Ta2B (#140) was studied in r²SCAN+rVV10//rev-vdW-DF2 (remark: not checked against measurements; has imaginary modes), where its harmonic formation free energy at 200 °C equals -0.592 eV/atom, its harmonic formation free energy at 300 °C equals -0.589 eV/atom and its harmonic formation free energy at 400 °C equals -0.587 eV/atom. Mo(C6H6)(CO)3* → Mo(C6H6)(CO)2* + CO* on Mo(110) was studied in optB88-vdW//rev-vdW-DF2 (remark: this method puts whole depositions too far uphill), where its reaction energy relative to isolated adsorbed species, without coadsorbate interactions equals -0.26 eV. [Co(C5H7O2)(OH)(H2O)2] in water (trigonal bipyramidal, quartet, ligand bound by 2 carbonyl O; ligand, in any protonation state: acetylacetonate) was studied in ωB97M-V/SMD//B3LYP-D4 with no outer waters, where its Co IAO atomic charge equals 1.38 e, its intrinsic atomic orbital charge on the acetylacetonate ligand equals -0.74 e, its average intrinsic atomic orbital (IAO) charge per coordinated water molecule equals 0.07 e, its net IAO charge on coordinated hydroxide equals -0.78 e, its IAO charge on the most positive H equals 0.436 e and its unpaired spin population on the Co atom equals 2.75. Within ωB97M-V/SMD//B3LYP-D4, the aqueous cleavage of the Si-O bond of SiF3-OSi(OH)3 (a cluster model of SiO2) by HF2⁻ (3 further explicit waters, etchant at 1 mol/L, associative path) (remark: this method missed its lab check; the change with temperature is unreliable) is found to have an activation free energy at 80 °C (largest rise from the reactants or any earlier minimum) of 24.4 kJ/mol and a log10 of the per-bond transition state theory rate in s⁻¹ at 80 °C in 1 M etchant of 9.3. Within HSE06 on r²SCAN geometries, an In atom (neighbours O at 2.02, 2.15, 2.17, 2.22 and 2.45 Å; H at 2.08 Å; nearest metal Ga at 2.97 Å; 2.08 Å from the defect) at interstitial H (charge 0; as H on metal; nearest metals Zn at 1.6 Å, In at 2.1 Å, Zn at 3.2 Å, In at 3.5 Å and Ga at 3.6 Å) in InGaZnO4 (amorphous, low density, 4.75 g/cm³) (remark: a learned potential made the glass; the structure isn't a minimum in HSE06; this form is never the stable one in HSE06) is found to have a s-like net spin within the atom's PAW radius of -0.011 electrons, an on-site p spin magnetisation within the PAW radius of 0.001 electrons and an on-site d spin population (PAW sphere) of 0.017 electrons. SiH(SiH3)2-H + F⁻ (aqueous Si-H cleavage, Si cluster model) (1 further explicit water, etchant at 1 mol/L, associative path) was studied in B3LYP-D4/C-PCM (remark: this method missed its lab check; with so few waters the separated reactants lie too high, so the etchant seems too reactive), where its Gibbs free energy at 25 °C of the upper point relative to the lower point (points taken from the ωB97M-V barrier) equals 88.5 kJ/mol. Within optB88-vdW//rev-vdW-DF2, the reaction Ru(dmbd)(CO)3* + O* → Ru(dmbd)(CO)2* + CO2* on Ru(0001) precovered with 5.0 O per nm² (1.59 nm² cell, dmbd: 2,3-dimethylbutadiene) (remark: the same calculation in rev-vdW-DF2 missed its lab check on clean surfaces' barriers; only an estimate, as no saddle converged) is found to have an activation barrier with respect to the separately adsorbed reactants of 1.79 eV. gas-phase elimination of an atomic fluorine anion from TaFCl2⁻ to leave TaCl2 was studied in ωB97M-V//ωB97X-D3(BJ) (remark: not checked against measurements; a ground state's spin is unsure), where its ΔE_diss(0 K) equals 4.36 eV. Within transition-state theory on r²SCAN+rVV10, H2 adsorbed on β-Si3N4(0001) with 6.0 OH and 6.0 NH per nm², carrying the product of O-H* + MoF6 → O-MoF5* + HF (supercell area of 1.50 nm²) (remark: not checked against measurements; the slab has a lower form) is found to have a log10 A (s⁻¹), molecular desorption, 250 °C of 12.6, a common logarithm of k_des in s⁻¹ for the molecularly adsorbed species leaving intact at 250 °C of 12.9, a common logarithm of k_des in s⁻¹ for the molecularly adsorbed species leaving intact at 350 °C of 12.9 and a common logarithm of k_des in s⁻¹ for the molecularly adsorbed species leaving intact at 450 °C of 12.8. a 4-atom W cluster on α-cristobalite SiO2(101) at 4.9 Cl nm⁻² (most stable structure located, not reacted with the substrate) was studied in r²SCAN+rVV10 (remark: this method missed its lab check; may include a change of the surface itself; rests on an intact structure that is metastable against reacting with the surface), where its binding energy per atom relative to isolated adatoms (positive = bound) equals 3.50 eV, its dissociation energy for loss of one atom as an isolated adatom equals 5.92 eV, its formation energy per atom relative to the bulk metal equals 4.52 eV, its per-atom atomisation energy of the adsorbed cluster into gas-phase atoms, leaving the clean slab equals 3.83 eV and its energy required to break up into separate 2- and 2-atom clusters on the surface equals 6.42 eV. aluminum-doped ZrO2, antipolar orthorhombic phase (Pbca), 6.25% of cation sites doped, 1.56% of oxygen sites vacant as compensation (-2% biaxial strain relative to the polar phase's (001) plane, lowest-energy orientation for this phase, one Zr30Al2O63 SQS cell) was studied in DFT (PBEsol) (remark: not checked against measurements), where its relative energy with respect to the ferroelectric Pca2_1 film equals -17.0 meV per formula unit. a free pair of neutral zinc and platinum atoms (unrestricted formalism, lowest electronic state obtained) was studied in scalar-relativistic Hartree-Fock (remark: unlike r2SCAN's), where its Nα − Nβ at R = 1.3 Å equals 2, its Nα − Nβ at R = 2 Å equals 2 and its Nα − Nβ at R = 2.2 Å equals 2. Within r²SCAN with HSE06 band edges, the W interstitial (W_i) in B-Ta2O5 (remark: a lower state may be missing; an unsure finite-size correction; such peaks were too low in GaN) is found to have a luminescence peak if a centre of charge +5 captures a hole radiatively of 1.55 eV. Within RPBE, a molybdenum adatom on silver (111) (remark: the same calculation in r2SCAN+rVV10 missed its lab check on barriers) is found to have a hopping barrier along the easiest diffusion direction of 0.027 eV. A surface Si atom (bonded to 3 Si, and to Si of the adsorbate; 0.3 Å below the adsorbate-free surface's top heavy atom) beside reacted SiH3(NMe2) (split into SiH3 (on Si) and C2H6N (on Si)) on Si(100)-p(2×2) (clean, buckled dimers) (coverage 0.85 × 10¹⁴ cm⁻²) was studied in HSE06 ΔSCF on r²SCAN+rVV10 geometries (remark: its lab check passed, but had no case like this; other products may be lower), where its silicon 2p3/2 ionisation energy referred to the adsorbate-free surface's vacuum level after calibration against a single measured line equals 104.19 eV and its Si 2p3/2 relative binding energy (substrate line set to zero) equals -0.10 eV. missing O atom near the interface of amorphous Al2O3 with amorphous InGa3Zn2O8 (layer: amorphous InGa3Zn2O8, distance from interface 2: 5.0 Å, bonded atoms: 2 Ga + 2 Zn) was studied in hybrid DFT (HSE06) (remark: one site in one model; not converged with the cell's size; a lower structure may be missing; this method missed its lab check), where its effective correlation energy U (negative for negative-U behavior), charge state +1 equals -0.94 eV. Within hybrid DFT (HSE06), Zn on the Al site (Zn_Al) in luzonite-type Ga0.75Al0.25As (atomically ordered alloy, each species in equilibrium with its pure elemental phase) (remark: not checked against measurements) is found to have a formation energy for EF in the middle of the band gap of 0.69 eV, an equilibrium charge state for a mid-gap Fermi level of -1 e and a defect formation energy ΔHD,q (q = -1, EF = EV) of 1.52 eV. a shorted capacitor of tetragonal (P4mm) KNbO3 (001) between SrO-ended SrVO3(001) electrodes (17 cation planes thick, ending in NbO2, cubic perovskite SrVO3 strained to fit the film, abrupt single-domain model) was studied in r²SCAN+rVV10 (remark: not checked against measurements; carriers spilled into the film in r2SCAN+rVV10, so barriers and fields reflect a pinned band edge, not the interface), where its fraction of the bulk out-of-plane polarization retained at the center of the film equals 69 %. the gas-phase reaction Sb(OEt)3 + HF → SbF(OEt)2 + EtOH was studied in ωB97M-V//PBE0-D3(BJ) (remark: not checked against measurements; the reactants first form a complex; the barrier from the reactants' complex may be much higher), where its enthalpy of activation at 298 K (one step, relative to separated reactants) equals -16.6 kJ/mol, its single-step activation free energy from separated reactants at 298 K and 1 bar equals 30 kJ/mol, its single-step activation free energy from separated reactants at 500 K and 1 bar equals 62 kJ/mol and its single-step activation free energy from separated reactants at 700 K and 1 bar equals 95 kJ/mol. Within r²SCAN+rVV10, a free-standing (111) film of 5 cation layers cut from polar orthorhombic (Pca21) ZrO2 (polar axis c, with 1 × (F⁻ added on the positive face and O replaced by F on the negative face) per 46 Å² cell) (remark: not checked against measurements) is found to have a mean Bader charge of the cations in cation layer 1 from the face the polarization points toward of 2.67 e, a mean Bader charge of the cations in cation layer 2 from the face the polarization points toward of 2.68 e, a mean Bader charge of the cations in cation layer 3 from the face the polarization points toward of 2.68 e, a mean Bader charge of the cations in cation layer 4 from the face the polarization points toward of 2.68 e and a mean Bader charge of the cations in cation layer 5 from the face the polarization points toward of 2.67 e. The reaction Si-C + H2O → Si-OH + H-C of one molecule with one Si-C bond in Si36N22C28H54 model of a-SiCN:H at 39 at% H (at a representative 1.85 Å Si–C bond, attacked Si coordinated by 1 H, 1 N and 2 C, leaving C by 1 H and 3 Si at 106°, 110° and 116° to the bond) was studied in r²SCAN on r²SCAN+rVV10 geometries (remark: barely checked against measurements; the glass is a bond-switching model; probably about 0.2 eV too low, to judge by coupled cluster on molecules), where its reaction barrier measured from the free molecule and the empty glass equals 2.58 eV and its activation energy relative to the molecule's lowest-energy state next to the bond equals 3.06 eV. an O vacancy holding one H in amorphous In-Ga-Zn oxide (In:Ga:Zn = 1:1:4) (mean over sites) was studied in hybrid DFT (HSE06) (remark: a learned potential made the glass; not checked against measurements; leaves out levels buried in the valence band, so may be too shallow; some of its traps are shallow in r2SCAN, and may ionise in a larger cell), where its position of the filled Kohn-Sham defect state relative to the CBM, q = -1 equals -0.74 eV. The reaction RuO4 → RuO3* + O* at a full inhibitor layer of ethanol (bound by EtOH → C2H5O* + ½ H2; 6.7 per nm²) on pristine TiN(100) (supercell area 1.78 nm², p_gas = 10 Pa) was studied in transition-state theory on rev-vdW-DF2//r²SCAN+rVV10 (remark: not checked against measurements; a higher saddle may lie on the way; a surface atom is drawn up, over an unknown barrier; from a constrained structure, not a true saddle; its electronic state is in doubt; the adsorbed precursor is ionized, so this holds only at about one per cell; with estimated vibrations), where its log10 of the net turnover frequency in s⁻¹ at 150 °C, neglecting competing reactions equals 4.3, its log10 of the net turnover frequency in s⁻¹ at 250 °C, neglecting competing reactions equals 4.3 and its log10 of the net turnover frequency in s⁻¹ at 350 °C, neglecting competing reactions equals 4.2. Within B2GP-PLYP-D3(BJ)//ωB97X-D3(BJ), the gas-phase dissociative electron attachment e⁻ + SeH(OMe) → SeH + OCH3⁻ (remark: not checked against measurements) is found to have a reaction threshold energy from thermochemistry at 0 K of 0.61 eV. Within scalar-relativistic r²SCAN, a free pair of neutral boron and technetium atoms (minimum-energy electronic state among those found) is found to have an energy of the HOMO with the atoms 1.5 Å apart of -5.01 eV. gaseous TiF3 (10 Pa partial pressure, N2 buffer gas at 100 Pa) was studied in unimolecular rate theory on r²SCAN-D4//PBE0-D3(BJ) (remark: the same calculation in ωB97M-V missed its lab check on main-group rates), where its upper bound on the total one-step unimolecular decomposition rate constant, as log10(k/s⁻¹), at 100 °C equals -72.3, its upper bound on the total one-step unimolecular decomposition rate constant, as log10(k/s⁻¹), at 200 °C equals -54.2, its upper bound on the total one-step unimolecular decomposition rate constant, as log10(k/s⁻¹), at 300 °C equals -42.4 and its upper bound on the total one-step unimolecular decomposition rate constant, as log10(k/s⁻¹), at 400 °C equals -34.2. the gas-phase reaction PH2(OEt) → PH2 + OEt was studied in a collision-limit estimate on PBE0-D3(BJ) (remark: not checked against measurements), where its log₁₀ of the upper-bound high-pressure-limit rate coefficient in s⁻¹ at 200 °C equals -15.1, its log₁₀ of the upper-bound high-pressure-limit rate coefficient in s⁻¹ at 300 °C equals -9.1 and its log₁₀ of the upper-bound high-pressure-limit rate coefficient in s⁻¹ at 400 °C equals -4.9. Pd5AgP (#123) (r2SCAN-relaxed structure) was studied in DFT (PBEsol), where its ballistic-limit conductance per cross-sectional area, current crossing the (001) plane equals 0.579 ×10¹⁵ S/m², its ballistic-limit conductance per cross-sectional area, current crossing the (100) plane equals 0.605 ×10¹⁵ S/m², its ballistic-limit conductance per cross-sectional area, current crossing the (110) plane equals 0.638 ×10¹⁵ S/m², its ballistic-limit conductance per cross-sectional area, current crossing the (101) plane equals 0.610 ×10¹⁵ S/m² and its ballistic-limit conductance per cross-sectional area, current crossing the (111) plane equals 0.622 ×10¹⁵ S/m². The etch step (*Ge)(*GeH)2GeH + HF(g) → (*Ge)(*GeH)GeHF + *GeH2 (HF breaking the Ge-Ge chain bond) on Ge(110) surface with each topmost Ge atom bonded to one H atom (in-plane cell area of 1.36 nm²) was studied in r²SCAN+rVV10 (remark: not checked against measurements), where its binding energy of the reactant to the surface (negative if bound) equals -0.17 eV and its ΔE (separated reactants → product) equals 0.55 eV. wurtzite AlN co-doped with Mg (8.33% of cation sites) and Ti (8.33% of cation sites) ((0001) growth plane, -3% biaxial strain, disorder represented by a single quasi-random Al40Mg4Ti4N48 supercell) was studied in r²SCAN+rVV10, where its average effective coordination number of N equals 3.9 and its d_mean(N), bond length equals 1.875 Å. Within B2GP-PLYP-D3(BJ)//ωB97X-D3(BJ), electron-impact cracking of CHFBr2 gas to CHFBr⁺ + Br + 2e⁻ (remark: this method's mean absolute error is over its lab check's limit) is found to have a reaction threshold energy from thermochemistry at 0 K of 10.98 eV. N(CH3)2(ads) on Si-terminated t-MoSi2(112) with preadsorbed Si (14.5 nm⁻²) (A = 1.24 nm²) was studied in RPBE//rev-vdW-DF2 (remark: the same calculation in rev-vdW-DF2 missed its lab check on clean surfaces; the layer is metastable), where its E_f [CH4(g)/NH3(g)/H2(g) reference] equals 1.40 eV and its change in E_ads with respect to the pristine surface (positive = less strongly bound) equals -0.12 eV.